compound	space group	case	theory	remark	result
YbFe2Ge2	I4/mmm	AFM, alternating (001) planes	BLYP	4f moments left out	total magnetic moment per atom 0.00 Bohr magnetons per atom
CrCo2	Cmcm	+2% biaxial strain in the (001) plane	DFT-PBEsol	-	electronic density of states near the Fermi level (within about 0.2 eV) 1.139 states/eV per atom; strain-induced change in total energy 14.59 meV per atom; average in-plane stress (tensile positive) 10.88 GPa
TlTaF8	Amm2	-	WC	-	ΔE_f -2.67 eV/atom
B4SbAs3	P-43m	-	MACE-MPA-0 (machine-learned potential)	-	incompressibility 161 GPa
MgPb3Sn2Te6	P3m1	-	DFT-PBEsol	-	mean atomic volume 31.4 Å³ per atom
Y6RuO12	R-3	-	DFT-PBEsol	-	mean atomic volume 13.2 Å³ per atom
Mn3Pt4Ni	Cmmm	+2.4% uniaxial strain along [100]	MACE-MPA-0 (machine-learned potential)	-	strain-induced change in total energy 2.500 meV per atom; stress along the uniaxial loading direction (positive for tension) 2.232 GPa
Mg4Pd3Cu	Cmcm	-	DFT-HSE06	-	calculated energy gap 0.00 eV
Pb4H6Cl10Si4	P-1	under uniaxial strain of -3.6% in the [100] direction, other dimensions fixed	r2SCAN+D3(BJ)	doubtful	harmonic average of the effective mass of holes over crystal directions 4.803 m_e
Sr2VO4	I4/mmm	using the Sr2SiO4 cell parameters	DFT (LDA)	-	electronic density of states near the Fermi level (within about 0.2 eV) 0.314 states/eV per atom; spin polarisation of the electronic states near the Fermi level 68.62 %; largest single-site spin moment (m_max) 0.530 μB
Ti4VGe3	I4/mcm	-	N12	-	electronic density of states near the Fermi level (within about 0.4 eV) 0.945 states/eV per atom
Mg2ZrMnN4	P2/m	-	SevenNet-0 (machine-learned potential)	without LO-TO splitting	maximum zone-center phonon frequency (no LO-TO splitting) 626 cm^-1